DFT results

crystal & case & theory & remark & net Rh loading per cycle at T = 100 °C [atoms/nm²] & net Rh loading per cycle at T = 200 °C [atoms/nm²] & net Rh loading per cycle at T = 300 °C [atoms/nm²] & net Rh loading per cycle at T = 400 °C [atoms/nm²] \\
\hline
ABC-type thermal ALD of Rh on Rh(111) (A = Rh(C2H4)2Cp, B = O3, C = H2) & doses: 10 Pa for 2 s then 100 Pa for 10 s then 100 Pa for 10 s, with 5 s purges & a mean-field microkinetic model on optB88-vdW//rev-vdW-DF2 (worse than guessing on published processes) & this model missed its lab check; the model has no sink for the precursor's carbon, so any that stays limits growth; self-limited growth & 0.31 & 2.0 & 2.2 & 2.4 \\